When a surface Mo atom (bonded to H, O and 10 Mo; 1.1 Å below the adsorbate-free surface's top heavy atom) beside intact adsorbed GeH4 on Mo(110), with half a layer of O in threefold hollows (2×1) (coverage 0.89 per nm²) is calculated with r²SCAN on r²SCAN+rVV10 geometries (remark: at best metastable, as a reacted form is lower), the ground-state Bader charge of Mo is 0.42 e and the Mo Bader charge (core-hole state, incl. hole charge) is -0.02 e.